At the r2SCAN level, NdSbO₄ in P2₁/c, no. 14 shows an electron density of states mass of 0.55 m_e, an effective density of conduction states at 300 K of 1e+19 per cm³, a distance to the next conduction band of 1.64 eV, a hole mass of 5.9 m_e, a hole density of states mass of 8.4 m_e and an effective density of valence states at 300 K of 6.2e+20 per cm³. According to r2SCAN, K₂LiMnH₆ in P3̄m1, no. 164 has an electron density of states mass of 2.2 m_e, an effective density of conduction states at 300 K of 8.5e+19 per cm³, a distance to the next conduction band of its spin of 0.13 eV, a distance to the conduction bottom of the other spin of 0.44 eV, a hole mass of 41 m_e and a hole density of states mass of 20 m_e. At the r2SCAN+U+rVV10 level, MoOCl₃ in P2₁/c, no. 14 shows an electron density of states mass of 15 m_e, an effective density of conduction states at 300 K of 1.5e+21 per cm³, a distance to the next conduction band of its spin of 0.00 eV, a hole mass of 9.4 m_e, a hole density of states mass of 11 m_e and an effective density of valence states at 300 K of 8.7e+20 per cm³. According to r2SCAN, K₂Li₂HfS₄ in C2/m, no. 12 has an electron density of states mass of 1.9 m_e, an effective density of conduction states at 300 K of 6.8e+19 per cm³, a distance to the next conduction band of 1.53 eV, a hole mass of 0.93 m_e, a hole density of states mass of 2.2 m_e and an effective density of valence states at 300 K of 8.3e+19 per cm³. According to r2SCAN+rVV10, K8As2Te in Immm has an electron density of states mass of 0.21 m_e, an effective density of conduction states at 300 K of 2.4e+18 per cm³, a distance to the next conduction band of 1.03 eV, a hole mass of 4.8 m_e, a hole density of states mass of 13 m_e and an effective density of valence states at 300 K of 1.1e+21 per cm³. At the r2SCAN+U level, KMnF4 in P21/c shows an electron density of states mass of 12 m_e, an effective density of conduction states at 300 K of 1e+21 per cm³, a distance to the next conduction band of its spin of 0.00 eV, a distance to the conduction bottom of the other spin of 1.79 eV, a hole mass of 4.0 m_e and a hole density of states mass of 4.4 m_e. According to r2SCAN+rVV10, C₁₀H₂₀Cl₂CuN₄O₁₀ in P1̄, no. 2 has an electron density of states mass of 6.5 m_e, an effective density of conduction states at 300 K of 4.1e+20 per cm³, a distance to the next conduction band of its spin of 1.70 eV, a distance to the conduction bottom of the other spin of 1.75 eV, a hole mass of 19 m_e and a hole density of states mass of 8.7 m_e. At the r2SCAN level, Rb₂(AsF₆)Br in C2/m, no. 12 shows an electron density of states mass of 0.93 m_e, an effective density of conduction states at 300 K of 2.3e+19 per cm³, a distance to the next conduction band of 2.32 eV, a hole mass of 38 m_e, a hole density of states mass of 29 m_e and an effective density of valence states at 300 K of 4e+21 per cm³. According to r2SCAN+rVV10, FrTiPo2 in C2/c has an electron density of states mass of 5.1 m_e, an effective density of conduction states at 300 K of 2.9e+20 per cm³, a distance to the next conduction band of its spin of 0.29 eV, a hole mass of 9.5 m_e, a hole density of states mass of 14 m_e and an effective density of valence states at 300 K of 1.3e+21 per cm³. At the r2SCAN level, Sr₁₅Pd₅O₂₄ in R32, no. 155 shows an electron density of states mass of 19 m_e, an effective density of conduction states at 300 K of 2.1e+21 per cm³, a distance to the next conduction band of its spin of 0.00 eV, a hole density of states mass of 19 m_e, an effective density of valence states at 300 K of 2.1e+21 per cm³ and a distance to the next valence band of its spin of 0.00 eV. At the r2SCAN+rVV10 level, CH₃N₅ in P2₁2₁2₁, no. 19 shows an electron density of states mass of 3.7 m_e, an effective density of conduction states at 300 K of 1.8e+20 per cm³, a distance to the next conduction band of 0.00 eV, a hole mass of 11 m_e, a hole density of states mass of 12 m_e and an effective density of valence states at 300 K of 1.1e+21 per cm³. At the r2SCAN level, MgSO₄ in Pnma, no. 62 shows an electron density of states mass of 0.51 m_e, an effective density of conduction states at 300 K of 9.1e+18 per cm³, a distance to the next conduction band of 1.48 eV, a hole mass of 8.3 m_e, a hole density of states mass of 18 m_e and an effective density of valence states at 300 K of 1.9e+21 per cm³. At the r2SCAN+rVV10 level, Rb₆H₅I in C2/m, no. 12 shows an electron density of states mass of 2.3 m_e, an effective density of conduction states at 300 K of 8.6e+19 per cm³, a distance to the next conduction band of 0.21 eV, a hole mass of 4.0 m_e, a hole density of states mass of 4.9 m_e and an effective density of valence states at 300 K of 2.7e+20 per cm³. At the r2SCAN+rVV10 level, RbCuAuBr₆ in P1, no. 1 shows an electron density of states mass of 6.5 m_e, an effective density of conduction states at 300 K of 4.2e+20 per cm³, a distance to the next conduction band of its spin of 0.30 eV, a distance to the conduction bottom of the other spin of 0.34 eV, a hole mass of 5.2 m_e and a hole density of states mass of 4.4 m_e. At the r2SCAN level, AcNiPuS₄ in P1̄, no. 2 shows an electron density of states mass of 6.8 m_e, an effective density of conduction states at 300 K of 4.4e+20 per cm³, a distance to the next conduction band of its spin of 0.00 eV, a hole mass of 1.0 m_e, a hole density of states mass of 1.7 m_e and an effective density of valence states at 300 K of 5.4e+19 per cm³. According to r2SCAN+U, ZnVSiO₅ in P1̄, no. 2 has an electron density of states mass of 3.3 m_e, an effective density of conduction states at 300 K of 1.5e+20 per cm³, a distance to the next conduction band of its spin of 0.06 eV, a distance to the conduction bottom of the other spin of 0.81 eV, a hole mass of 4.4 m_e and a hole density of states mass of 5.2 m_e. According to r2SCAN, Eu₄Mg₃H₁₄ in P6̄2m, no. 189 has an electron density of states mass of 2.4 m_e, an effective density of conduction states at 300 K of 9.2e+19 per cm³, a distance to the next conduction band of its spin of 0.00 eV, a distance to the conduction bottom of the other spin of 0.51 eV, a hole density of states mass of 36 m_e and an effective density of valence states at 300 K of 5.5e+21 per cm³. At the r2SCAN+rVV10 level, Cd₄MnTe₅ in I4̄, no. 82 shows an electron density of states mass of 0.16 m_e, an effective density of conduction states at 300 K of 1.6e+18 per cm³, a distance to the next conduction band of its spin of 0.60 eV, a hole mass of 0.86 m_e, a hole density of states mass of 2.2 m_e and an effective density of valence states at 300 K of 8.3e+19 per cm³. According to r2SCAN, RbV₂O₄(IO₃)₃ in Ima2, no. 46 has an electron density of states mass of 4.3 m_e, an effective density of conduction states at 300 K of 2.2e+20 per cm³, a distance to the next conduction band of 0.01 eV, a hole mass of 1.7 m_e, a hole density of states mass of 4.0 m_e and an effective density of valence states at 300 K of 2e+20 per cm³. At the r2SCAN+U level, MgMn₂Sb₄O₁₂ in P1, no. 1 shows an electron density of states mass of 1.1 m_e, an effective density of conduction states at 300 K of 2.7e+19 per cm³, a distance to the next conduction band of its spin of 1.33 eV, a distance to the conduction bottom of the other spin of 0.01 eV, a hole mass of 8.3 m_e and a hole density of states mass of 6.9 m_e. According to r2SCAN+U+rVV10, Cs3SrMn2Cl9 in P-3m1 has an electron density of states mass of 10 m_e, an effective density of conduction states at 300 K of 8.3e+20 per cm³, a distance to the next conduction band of its spin of 0.00 eV, a hole mass of 8.5 m_e, a hole density of states mass of 13 m_e and an effective density of valence states at 300 K of 1.2e+21 per cm³. At the r2SCAN+rVV10 level, NOCl in P2₁/c, no. 14 shows an electron density of states mass of 5.4 m_e, an effective density of conduction states at 300 K of 3.2e+20 per cm³, a distance to the next conduction band of 0.26 eV, a hole mass of 3.3 m_e, a hole density of states mass of 5.9 m_e and an effective density of valence states at 300 K of 3.6e+20 per cm³. At the r2SCAN level, Bi₂MgMnS₄Br₂ in C2/m, no. 12 shows an electron density of states mass of 0.81 m_e, an effective density of conduction states at 300 K of 1.8e+19 per cm³, a distance to the next conduction band of its spin of 0.36 eV, a hole mass of 1.0 m_e, a hole density of states mass of 2.8 m_e and an effective density of valence states at 300 K of 1.2e+20 per cm³. At the r2SCAN+rVV10 level, C₄H₁₄Br₂N₂ in P2₁/c, no. 14 shows an electron density of states mass of 1.0 m_e, an effective density of conduction states at 300 K of 2.6e+19 per cm³, a distance to the next conduction band of 0.47 eV, a hole mass of 2.3 m_e, a hole density of states mass of 2.6 m_e and an effective density of valence states at 300 K of 1.1e+20 per cm³. At the r2SCAN+rVV10 level, BaSr₂Te₃ in Immm, no. 71 shows an electron density of states mass of 0.89 m_e, an effective density of conduction states at 300 K of 2.1e+19 per cm³, a distance to the next conduction band of 0.45 eV, a hole mass of 0.66 m_e, a hole density of states mass of 1.2 m_e and an effective density of valence states at 300 K of 3.3e+19 per cm³. According to r2SCAN+U, Na2GaCrO4 in P2/m has an electron density of states mass of 2.0 m_e, an effective density of conduction states at 300 K of 7.1e+19 per cm³, a distance to the next conduction band of its spin of 0.40 eV, a hole mass of 5.5 m_e, a hole density of states mass of 13 m_e and an effective density of valence states at 300 K of 1.2e+21 per cm³. According to r2SCAN+rVV10, AuSb2Xe2F12 in P-1 has an electron density of states mass of 15 m_e, an effective density of conduction states at 300 K of 1.5e+21 per cm³, a distance to the next conduction band of its spin of 2.51 eV, a hole mass of 24 m_e, a hole density of states mass of 14 m_e and an effective density of valence states at 300 K of 1.4e+21 per cm³. According to r2SCAN+rVV10, weissbergite (TlSbS2) in P-1 has an electron density of states mass of 1.7 m_e, an effective density of conduction states at 300 K of 5.4e+19 per cm³, a distance to the next conduction band of 0.01 eV, a hole mass of 0.59 m_e, a hole density of states mass of 0.95 m_e and an effective density of valence states at 300 K of 2.3e+19 per cm³. According to r2SCAN, CaIn₂O₄ in Cmcm, no. 63 has an electron density of states mass of 0.27 m_e, an effective density of conduction states at 300 K of 3.5e+18 per cm³, a distance to the next conduction band of 1.84 eV, a hole mass of 2.4 m_e, a hole density of states mass of 5.3 m_e and an effective density of valence states at 300 K of 3.1e+20 per cm³. According to r2SCAN+rVV10, (XeF₂)(N₂O₄) in P1̄, no. 2 has an electron density of states mass of 2.1 m_e, an effective density of conduction states at 300 K of 7.8e+19 per cm³, a distance to the next conduction band of 0.52 eV, a hole mass of 2.1 m_e, a hole density of states mass of 2.6 m_e and an effective density of valence states at 300 K of 1.1e+20 per cm³. At the r2SCAN level, Mg4SnSi in P4/mmm shows an electron density of states mass of 0.27 m_e, an effective density of conduction states at 300 K of 3.6e+18 per cm³, a distance to the next conduction band of 0.20 eV, a hole mass of 0.31 m_e, a hole density of states mass of 1.0 m_e and an effective density of valence states at 300 K of 2.6e+19 per cm³. According to r2SCAN, CaPtF₆ in P3̄1c, no. 163 has an electron density of states mass of 14 m_e, an effective density of conduction states at 300 K of 1.3e+21 per cm³, a distance to the next conduction band of 0.00 eV, a hole mass of 7.3 m_e, a hole density of states mass of 16 m_e and an effective density of valence states at 300 K of 1.6e+21 per cm³.